Computed values

Calculations on the aqueous oxidation of the Ge-Ge bond of GeH(GeH3)(SiH3)-GeH3 (a cluster model of SiGe) by HO2⁻ (3 additional explicit water molecules, 1 M etchant, single-step oxidation) with LC-ωPBE-D3(BJ)/SMD//B3LYP-D4 (remark: this method missed its lab check) yield a relative Gibbs energy of the pre-reactive complex (25 °C, separated reactants as zero) of 14.5 kJ mol⁻¹, a Gibbs energy of the transition state relative to the separated reactants (2 Ge-O bonds form, Ge-Ge breaks and O-O breaks, 25 °C) of 152.1 kJ/mol and a relative Gibbs energy of the post-reaction complex (25 °C, separated reactants as zero) of -310.2 kJ mol⁻¹.
With r²SCAN+rVV10, we obtain for germanium-doped tetragonal-phase ZrO2 (P42/nmc), doping level 18.8% of cation sites (zero external stress, random alloy modelled by one Zr26Ge6O64 SQS) a crystallographic density of 6.020 g/cm3 and an effective polar phonon frequency of 263 cm-1.
With rev-vdW-DF2 on r²SCAN+rVV10 geometries, we obtain for one Pt atom on a free-standing 1H-WSe2 monolayer with a top-bottom Se vacancy pair at the closest possible separation (remark: the same calculation in r2SCAN+rVV10 missed its lab check) a binding energy at the global-minimum site with respect to the free atom, positive if bound of 5.45 eV and a ΔE at the most stable site, relative to an adatom on the defect-free sheet of -2.78 eV.
Calculations on a Ga atom (bonded to 5 O; 3.81 Å from the defect) at interstitial H (charge +1; as a hydroxyl; nearest metals Ga at 2.4 Å, Ga at 2.7 Å, In at 2.7 Å, Zn at 2.8 Å and Ga at 2.9 Å) in In-Ga-Zn oxide (amorphous, 2:3:1 metal atomic ratio) with HSE06 on r²SCAN geometries (remark: such values missed their lab check; a learned potential made the glass) yield a quadrupole interaction constant C_Q of the ⁷¹Ga nucleus of -9.0 MHz.
Calculations on the reaction MoO2Cl2 → MoO2Cl* + Cl* at a full inhibitor layer of hexafluoroacetylacetone (enol) (bound by Hhfac → C5HO2F6* + ½ H2; 2.8 per nm²) on bare TiN(100) (1.78 nm² cell) with r²SCAN+rVV10 (remark: an unconfirmed saddle) yield a Bader charge on the reacting Ti atom in the transition state of 1.98 e, a Bader charge on the reacting Mo atom in the transition state of 2.34 e and a Bader charge on the reacting Cl atom in the transition state of -0.60 e.
With ωB97M-V//ωB97X-D3(BJ), we obtain for the gas-phase DEA channel CF3CF=CH2 + e⁻ → CF3CCH2⁻ + F (parent molecule: 2,3,3,3-tetrafluoropropene) (remark: not checked against measurements) an Eth (thermochemical, 0 K) of 3.37 eV.
Calculations on an O atom (bonded to 1 Ga and 3 Zn; 3.19 Å from the defect) at an O vacancy holding one H (charge -1; as H on metal; the missing O was bonded to 2 Ga and 1 Zn; nearest metals Zn at 1.6 Å, Ga at 1.8 Å, Zn at 3.0 Å, Ga at 3.2 Å and Zn at 3.3 Å) in amorphous Ga-Zn oxide (Ga:Zn = 1:2) with HSE06 on r²SCAN geometries (remark: such values missed their lab check; a learned potential made the glass; metals trap two of the electrons, and in HSE06 such forms are almost never as stable as charge +1) yield a ¹⁷O quadrupolar coupling constant C_Q of 3.20 MHz.
With r²SCAN+rVV10, we obtain for one Ti atom on free-standing pristine monolayer InSe (where it lands) (remark: the spin state depends on the k-mesh) a m_Hirshfeld(Ti) of 2.56 μB and a total magnetisation of 4 μB.